r²SCAN+rVV10 run on Cs2Ca3Cl8 in C2/m finished: volume = 34.9 Å³/atom
r2SCAN run on Mg3InN in Pm-3m finished: volume = 16.6 Å³/atom
r²SCAN+rVV10 run on RbNbBr6 in F-43m finished: volume = 35.3 Å³/atom
r²SCAN+rVV10 run on Rb3Tb2TmTe6 in C2/m finished: volume = 36.5 Å³/atom
r²SCAN+rVV10 run on Rb3Cu2Br5Cl2 in I4/mmm finished: volume = 28.2 Å³/atom
r2SCAN run on Ca2RuSi2 in C2/m finished: volume = 20.8 Å³/atom
r2SCAN run on Dy4O4(BO3)Cl in P2_1/c finished: volume = 13.9 Å³/atom
r2SCAN run on Nb2V3Cr in R-3m finished: volume = 14.8 Å³/atom